DFT results

formula	space group	case	method	remark	classical barrier to electron trapping by the defect in charge state 0, from configuration-coordinate curves [eV]
monoclinic HfO2	P21/c	Zr on Hf's site next to a vacancy of O, on the O site with 4 Hf neighbours at a mean 2.20 Å, net spin 0 μB at charge 0 and 1 μB at charge -1	DD-r2SCAN	from an extrapolated curve; such barriers missed their lab check, and real ones can be far lower	0.01